Computed values

compound, symmetry, case, method, remark, result
Co3Pd, #139, -, EAM (force field), -, shear modulus (Hill average) 55.58 GPa; Young's modulus (Hill average) 150.8 GPa; elastic constant C11 210.6 GPa; elastic constant C12 158.8 GPa; elastic constant C13 154.8 GPa; elastic constant C33 214.1 GPa
FeNb2S6, -, "Se substituting for S (site 1 of 3) in a sheet, 1 in 18", DFT-r2SCAN, doubtful, work function 5.60 eV
Nb3Rh7, P-1, "neutral Nb-on-Rh antisite (site 1 of 4), 30-atom cell, Nb-rich", DFT-HSE06, doubtful: it includes the strain energy of another functional's geometry, formation energy 0.18 eV
ordered Mg0.2Cd0.8S (100) surface, #119, slab thickness = 4.1 Å, N12-SX, -, ionization potential 6.49 eV
Fe8Pt6CoPd, P-1, -, DFT-r2SCAN, -, mean distance from Pd to its 12 nearest neighbours 2.720 Å
HfNiCuIn, #164, "neutral Hf(Cu), cell size N_atoms = 32", DFT-HSE06, -, density of states within about 0.4 eV of the Fermi level 0.396 states/eV per atom
Na3Sr3Sb2Bi, #189, -, DFT-HSE06, -, calculated band gap 1.19 eV
Ag2HgSnS3Te, Cm, -, DFT (LDA), doubtful: it includes the strain energy of another functional's geometry, formation energy -0.24 eV/atom
WRuNi2Si5, #5, -, DFT-r2SCAN, -, density of states within about 0.4 eV of the Fermi level 0.326 states/eV per atom
Sr2MnAsO6, #87, "Br(O) (site 1 of 2), 1 of 24 replaced", DFT-PBEsol, "doubtful: the moment doesn't fit the electron count, so bands are partly filled on this k-mesh", net spin moment of the cell 16.85 μB; largest spin moment on one atom 3.433 μB
PdCo3SiGe3, #8, "Pt(Pd), 1 of 4 replaced", DFT-r2SCAN, -, lattice constant a 11.69 Å; lattice constant b 3.597 Å; lattice constant c 5.406 Å; mean distance from the doped site to its nearest neighbour 2.288 Å; change in volume per atom 0.065 %
In3Se4, #227, -, DFT-PBEsol, -, density of states within about 0.4 eV of the Fermi level 0.319 states/eV per atom; highest zone-centre vibration of the computed cell 183.9 cm⁻¹